Calculated properties

PBEsol+D3(BJ) gives an ultrathin sheet of Bi2Se2Te (-1.5% biaxial strain in its plane) an electron affinity (EA) of 4.43 eV.
MACE-MPA-0 (machine-learned potential) gives Ga2AsBi (R3m) a formation energy from the elements of -0.11 eV per atom.
HSE06@PBE predicts that orthorhombic RuTe2 (+3.6% uniaxial strain along [100], other dimensions held) has a calculated bandgap of 0.73 eV. Experimentally, unstrained RuTe2 (phase not stated) has a band gap of 0.25 eV (thermal gap).
r²SCAN gives NaMoSO (R3m) (+2% biaxial strain in the (0001) plane) a calculated bandgap of 0.00 eV.